Simulation summary

Within r²SCAN+rVV10 on rescaled PBEsol geometries, a large monolayer island on the (0001) surface of Ru (P63/mmc) (unreconstructed, Wulff shape at 0 K from the close-packed steps (A and B in turn) and the open step along [1-100]) (remark: this method missed its lab check; not converged with the slab's thickness or the k-mesh; run without spin, though a magnetic state lies lower) is found to have a maximum-to-minimum width ratio of the island of 1.13, a share of the island's perimeter (taken by the close-packed steps (A and B in turn)) of 93 % and a ratio of total open [1-100] step length to island perimeter, L_open/L_tot of 7 %.